Computed values

- Ru2Al3 (I4/mmm), Zr migration by the vacancy mechanism, starting from Zr on Ru's site and a vacancy of Ru, whose lowest pair has Zr moved to Al's site: optB86b-vdW on r2SCAN geometries (remark: not checked against measurements; the host rearranges differently round the pair and the lone vacancy) vacancy–solute binding energy, positive for attraction 0.21 eV
- Al1 Ir1 (Pm-3m), vacancy-mediated Fe diffusion, on the Al sublattice, in a pair with one Al vacancy: DFT-r2SCAN (remark: not checked against measurements; the ideal crystal is unstable in this method) vacancy–solute binding energy, positive for attraction -0.05 eV
- C1 Zr1 (Fm-3m), vacancy-mediated Sn diffusion, on the C sublattice, in a pair with one C vacancy: PBEsol on r2SCAN geometries (remark: not checked against measurements) vacancy–solute binding energy, positive for attraction 0.19 eV
- C1 Nb1 (Fm-3m), vacancy-mediated Ga diffusion, on the Nb sublattice, in a pair with one Nb vacancy: PBEsol on r2SCAN geometries (remark: not checked against measurements; the ideal crystal is unstable in this method) vacancy–solute binding energy, positive for attraction -0.02 eV
- Al3 Ni2 (P-3m1), vacancy-mediated Ta diffusion, on the Ni sublattice, in a pair with one Ni vacancy: RPBE on r2SCAN geometries (remark: not checked against measurements; may not be converged with the cell's size) vacancy–solute binding energy, positive for attraction 1.28 eV
- Al1 Sc1 (Pm-3m), vacancy-mediated Au diffusion, on the Al sublattice, in a pair with one Al vacancy: RPBE on r2SCAN geometries (remark: not checked against measurements) vacancy–solute binding energy, positive for attraction 0.14 eV
- VN (P-6m2), Pd migration by the vacancy mechanism, on V's site, paired with a vacancy of V: PBEsol on r2SCAN geometries (remark: not checked against measurements; a structure wasn't relaxed in its final electronic state) vacancy–solute binding energy, positive for attraction 0.77 eV
- NbAl3 (I4/mmm), Pt migration by the vacancy mechanism, on Al's site, paired with a vacancy of Al: DFT-r2SCAN (remark: not checked against measurements) vacancy–solute binding energy, positive for attraction -0.21 eV
- B2 Ta1 (P6/mmm), vacancy-mediated Cr diffusion, on the Ta sublattice, in a pair with one Ta vacancy: optB86b-vdW on r2SCAN geometries (remark: not checked against measurements) vacancy–solute binding energy, positive for attraction -0.02 eV
- TiSi2 (Fddd), K migration by the vacancy mechanism, on Si's site, paired with a vacancy of Si, axes a < b < c: DFT-r2SCAN (remark: not checked against measurements) vacancy–solute binding energy, positive for attraction 1.68 eV
- TaN (P-62m), Cu migration by the vacancy mechanism, on Ta's site, paired with a vacancy of Ta: DFT-r2SCAN (remark: not checked against measurements; may not be converged with the cell's size) vacancy–solute binding energy, positive for attraction -0.25 eV
- Ir1 O2 (P4_2/mnm), vacancy-mediated Os diffusion, on the Ir sublattice, in a pair with one Ir vacancy: RPBE on r2SCAN geometries (remark: not checked against measurements) vacancy–solute binding energy, positive for attraction 0.49 eV